Task: estimate the r²SCAN result for the scandium gallium silicide Sc4Ga3Si in Pmm2.
Answer: DOS near E_F (about ±0.4 eV) 0.663 states/eV per atom

Task: estimate the HSE12s result for the titanium molybdenum carbide Ti3MoC3 in Cmcm.
Answer: calculated energy gap 0.0 eV

Q: What does GGA-PBEsol give for Cr3W2 intermetallic in C2/m?
A: The cell volume per atom is 13 Å3/atom.

Task: estimate the HSE result for the tantalum niobium germanide TaNb4Ge3 in I4/mcm.
Answer: DOS near E_F (about ±0.4 eV) 0.405 states/eV per atom